DD-r2SCANH gives MgO (magnesium monoxide) in Fm-3m an excess of the least direct gap over the band gap by DD-r2SCANH of 0.00 eV.

PBE0 predicts that Ti<sub>3</sub>Mg<sub>2</sub>O<sub>8</sub> in P-1 has a theoretical least direct gap of 5.39 eV, a density of 3.91 g/cm³ and an energy above competing phases of 45 meV/atom.

HSEsol gives CsSmSiS4 in P212121 an energy of formation of -1.64 eV per atom.

r2SCAN+U predicts that Cr<sub>2</sub>Fe<sub>2</sub>As<sub>2</sub>O<sub>9</sub> in Pbam has a shear modulus of 51 GPa and a Young's modulus of 130 GPa.

AMSET (on r2SCAN's bands) predicts that Sn<sub>2</sub>MgO<sub>5</sub> in Cmcm (wavelength: 266, thickness: 1000, diameter: 30, bias: 2, gap: HSE06, bands: semilocal) has a mobility of electrons in the photodiode of 170.3 cm²/(V s) and a mobility of holes in the photodiode of 9.5 cm²/(V s).

r2SCAN+rVV10 predicts that a (20-21)-oriented V<sub>2</sub>Ti surface in P-3m1 has a work function of 3.57 eV.

r2SCAN+rVV10 gives SnZnO<sub>2</sub> in Pca2<sub>1</sub> a density of 5.69 g/cm³, an energy above competing phases of 31 meV/atom and a cohesive energy of 4.21 eV/atom.

r2SCAN+U predicts that W<sub>2</sub>V<sub>2</sub>O<sub>11</sub> in C2/m has a bulk modulus of 119 GPa.

r2SCAN+rVV10 predicts that Cs4BeBiSb in R3m has a density of 4.11 g/cm³, an energy above competing phases of 23 meV/atom and a cohesive energy of 2.24 eV/atom.

TASK predicts that beta-germanium disulphide in P2<sub>1</sub>/c has a theoretical excess of the least direct gap over the band gap in TASK of 0.00 eV.

B3LYP, of the electrons alone, at long wavelengths gives TiO<sub>2</sub> (titanium(IV) oxide) in C2/m a refractive index of 2.002 and a birefringence of 0.562. In the lab, TiO2 (phase not stated) shows a refractive index of 2.9 (at 488 nm, 298 K). In the lab, TiO2 (rutile, P42/mnm) shows a size of the birefringence of 0.287 (visible).

r2SCAN with independent particles and HSE06's gap, at 589 nm predicts that ReWBa<sub>2</sub>Rb<sub>3</sub>SiO<sub>12</sub> in P-1 (gap: HSE06, wavelength: 589, thickness: 500) has a refractive index at 589 nm, if that lies below the direct gap of 1.72 and a birefringence at 589 nm, if that lies below the direct gap of 0.018.

r2SCAN+rVV10 gives IrSi<sub>2</sub> in Fm-3m a spin polarisation of the current, negative for the minority spin of 0.00 %, a root-mean-square Fermi velocity of 8.97 10⁵ m/s, a lowest plasma frequency of any direction of 6.57 eV, a resistivity times mean free path of 10.6 10⁻¹⁶ Ω m², a resistivity times mean free path, along the best axis of 10.6 10⁻¹⁶ Ω m² and a resistivity times mean free path, along the worst axis of 10.6 10⁻¹⁶ Ω m².

DFT-r2SCAN gives GaBe<sub>2</sub>Ta<sub>3</sub>C in F-43m a net moment of 0.00 μB per atom.

DFT-r2SCAN gives NbTi<sub>6</sub>Gd<sub>9</sub>O<sub>28</sub> in R-3m a volume of 12.4 Å³ per atom.

DFT-r2SCAN predicts that PdZr<sub>2</sub>Hf in P4/nmm has a bulk modulus of 117 GPa.

Boltzmann equation in PET-MAD, on a structure that the potential relaxed and DFT didn't gives Pt2TiO6 in P42/mnm (temperature: 300, grain: 50) a mean lattice thermal conductivity in grains of 50 nm at 300 K by the Boltzmann equation in a learned potential of 11.61 W/(m K).

r2SCAN+U predicts that Mn<sub>3</sub>HF<sub>5</sub> in Cmmm has a net moment of 0.00 μB per atom.

DFT-r2SCAN gives Ir<sub>2</sub>TiHfLi<sub>2</sub>GeSi in P-4m2 an energy of formation of -0.85 eV per atom.

phonons alone in PBEsol, with the spins held in order, at 300 K gives NiFeMnSi in F-43m a phonon-limited resistivity at 300 K of 17.38 μΩ cm and a phonon-limited mean free path of electrons at 300 K of 6.9 nm.

DFT-r2SCAN gives Ta<sub>23</sub>HfC<sub>12</sub> in P3m1 a density of 14.89 g/cm³, an energy above competing phases of 3 meV/atom, a cohesive energy of 8.50 eV/atom and a states at Fermi level of 0.17 per eV per atom.

r2SCANh gives YCu3O3 in Im-3 a net moment of 0.00 μB per atom.

r2SCAN+rVV10 gives Ga<sub>2</sub>Pt<sub>2</sub>Mg in P-3m1 a bulk modulus of 136 GPa.

DFT-r2SCAN predicts that monoclinic AlGaO<sub>3</sub> has a shear modulus of 96 GPa and a Young's modulus of 246 GPa.

DFT-r2SCAN gives BeGeN<sub>2</sub> in Pna2<sub>1</sub> a volume of 9.2 Å³ per atom.

DFT-r2SCAN predicts that HfSc<sub>3</sub>N<sub>4</sub> in Cmmm has a volume of 11.4 Å³ per atom.

DFT-r2SCAN gives Th<sub>6</sub>AsS<sub>4</sub> in C2/m a bulk modulus of 103 GPa.

Boltzmann equation in PET-MAD, on a structure that the potential relaxed and DFT didn't predicts that Ga<sub>2</sub>ZnIr<sub>2</sub>RuGe<sub>2</sub> in Pnn2 (temperature: 300) has a mean lattice thermal conductivity at 300 K by the Boltzmann equation in a learned potential of 0.90 W/(m K), a lattice thermal conductivity in its best direction at 300 K by the Boltzmann equation in a learned potential of 0.96 W/(m K), a lattice thermal conductivity in its worst direction at 300 K by the Boltzmann equation in a learned potential of 0.82 W/(m K), a ratio of the best direction's lattice thermal conductivity to the worst's at 300 K by the Boltzmann equation in a learned potential of 1.18, a mean lattice thermal conductivity with one isotope of each element at 300 K by the Boltzmann equation in a learned potential of 0.91 W/(m K) and a mean width of the phonons, as a share of their frequency, at 300 K by the Boltzmann equation in a learned potential of 4.23 %.

r2SCAN+rVV10 predicts that SnRbCsSiTe<sub>4</sub> in P2<sub>1</sub>/c has a density of 4.69 g/cm³, an energy above competing phases of -3 meV/atom and a cohesive energy of 3.19 eV/atom.

Meep, on r2SCAN predicts that ScWMoB6 in R3m (gap: HSE06, wavelength: 193, period: 100, width: 30, height: 150) has a wire-grid extinction ratio at 193 nm of 26.8 dB and a wire-grid transmittance at 193 nm of 28 %.

G0W0@PBEsol gives PtFe<sub>3</sub> in Pm-3n a lifetime of electrons at 2 eV by G0W0 from PBEsol of 2.7 fs, an inelastic mean free path of electrons at 2 eV by G0W0 from PBEsol of 0.8 nm, an inelastic mean free path of electrons at 5 eV by G0W0 from PBEsol of 0.5 nm, a lifetime of holes at 2 eV by G0W0 from PBEsol of 3.5 fs, an inelastic mean free path of holes at 2 eV by G0W0 from PBEsol of 0.5 nm and a ratio of majority to minority electrons' paths at 2 eV by G0W0 from PBEsol of 18.8.

DFT-HSE06 predicts that InKSb<sub>4</sub> in C2 has a theoretical band gap of 1.51 eV.